Computed values

r2SCAN predicts that Li3Ag3Sn2 [Pmm2] has a formation energy of -0.2 eV/atom.
PBE+D3(BJ) gives ordered NaGaSe1.5Te0.5 [R3m] a formation energy of -0.1 eV/atom.
PBEsol gives ordered In0.25Ga0.25Al0.5Sb [P1] (P1 ordered phase, 58% dissimilar pairs) a formation energy of -0.1 eV/atom.
SevenNet-0 (machine-learned potential) gives Pb2SbF [P4/mmm] a formation energy of -0.8 eV/atom.
PBE predicts that CoIr2Si6 [P-3m1] has a formation energy of -0.4 eV/atom.
MACE-MPA-0 (machine-learned potential) predicts that ZnSc2PbO6 [P-6m2] has a formation energy of -2.2 eV/atom.
r2SCAN+D3(BJ) gives NbMoSe3Te [P3m1] a formation energy of -0.7 eV/atom.
PBEsol gives ordered W0.5Mo0.5S0.75Se1.25 [P3m1] (remark: doubtful: it includes the strain energy of another functional's geometry) a formation energy of -0.7 eV/atom.
When TiB2 (P6/mmm) is measured, the formation enthalpy is -323.8 kJ/mol (298 K). MACE-MPA-0 (machine-learned potential) gives AlB2-type TiB2 [P6/mmm] a formation energy of -1.1 eV/atom.
PBEsol predicts that BaSn2S3 [Cmcm] has a formation energy of -0.6 eV/atom.
PET-OMat-S (machine-learned potential) predicts that a 2D sheet of AsNbSe4 has a formation energy of -0.3 eV/atom.
PBEsol predicts that ordered Cd0.5Hg0.5Se0.25Te0.75 [Pm] has a formation energy of -0.3 eV/atom.
PBEsol gives CdBe5Se6 [P3m1] a formation energy of -0.7 eV/atom.
MACE-MPA-0 (machine-learned potential) gives GaAl5N3P3 [P3m1] a formation energy of -0.8 eV/atom.
PET-OMat-S (machine-learned potential) gives Hg5S2Se3 [I-4m2] a formation energy of -0.2 eV/atom.
PBEsol predicts that La2PdCoSi4 [Amm2] has a formation energy of -0.8 eV/atom.